Crystal & System & Method & Remark & Result \\
\hline
parallel bilayer of WSe2 with its upper layer shifted 1/6 of the cell's long diagonal from AbA AbA stacking & at +1% biaxial strain, sites lettered from the bottom, anions in capitals, AbA BcB is at 1/3 & r2SCAN+rVV10 & not checked against measurements & total energy referenced to the AbA BcB-stacked structure 45.13 meV per unit cell; interlayer distance between facing atomic planes 3.620 Å; electrostatic potential offset between vacuum plateaus (top minus bottom) -8.5 mV \\
a parallel bilayer of MoSe2 in AbA AbA stacking & at +4% biaxial strain, sites lettered from the bottom, anions in capitals & DFT (LDA) & not checked against measurements & total energy referenced to the AbA BcB-stacked structure 91.84 meV per unit cell; interlayer distance between facing atomic planes 3.778 Å \\
2L WS2 (R-type, midpoint of the AbA BcB → AbA CaC path) & at +4% biaxial strain, sites lettered from the bottom, anions in capitals & r2SCAN+rVV10 & not checked against measurements & total energy referenced to the AbA BcB-stacked structure 16.09 meV per unit cell; interlayer distance between facing atomic planes 3.195 Å \\
bilayer of H-WSTe (S-W-Te from the bottom) on MoSe2 with its upper layer shifted 1/6 of the cell's long diagonal from AbA AbA stacking & sites lettered from the bottom, anions in capitals, strained to a common lattice, AbA BcB is at 1/3 & r2SCAN+rVV10 & not checked against measurements & total energy referenced to the AbA BcB-stacked structure 50.99 meV per unit cell; interlayer distance between facing atomic planes 3.508 Å; electrostatic potential offset between vacuum plateaus (top minus bottom) 1418.1 mV \\
1L-MoSSe on 1L-MoSe2 (AbA/CaC, S-Mo-Se bottom to top) & sites lettered from the bottom, anions in capitals, strained to a common lattice & RPA@PBEsol on r2SCAN+rVV10 geometries & not checked against measurements; sensitive to the layer spacing, which this method didn't relax & total energy referenced to the AbA BcB-stacked structure 6.63 meV per unit cell \\
parallel bilayer of H-MoTe2 in AbA AbA stacking & at +2% biaxial strain, sites lettered from the bottom, anions in capitals & optB86b-vdW & not checked against measurements; sensitive to the choice of valence shells & total energy referenced to the AbA BcB-stacked structure 99.43 meV per unit cell; interlayer distance between facing atomic planes 4.169 Å \\
2L MoS2 (R-type, midpoint of the AbA BcB → AbA CaC path) & at -2% biaxial strain, sites lettered from the bottom, anions in capitals & optB86b-vdW & not checked against measurements; sensitive to the choice of valence shells & total energy referenced to the AbA BcB-stacked structure 14.10 meV per unit cell; interlayer distance between facing atomic planes 3.186 Å \\
bilayer of H-WSTe (Te-W-S from the bottom) on WSe2 in AbA AbA stacking & sites lettered from the bottom, anions in capitals, strained to a common lattice & rev-vdW-DF2 & not checked against measurements; sensitive to the choice of valence shells & total energy referenced to the AbA BcB-stacked structure 66.11 meV per unit cell; interlayer distance between facing atomic planes 3.962 Å \\